Calculated properties

compound	space group	functional	width of the hyperbolic range of photon energy [eV]	chroma C*	lightness L*	redness a*	yellowness b*	least plasma energy over polarisations [eV]
Zr2Tl2Pb5C	P-3m1	DFT (r2SCAN)	0.00	3	86	1	-3	2.58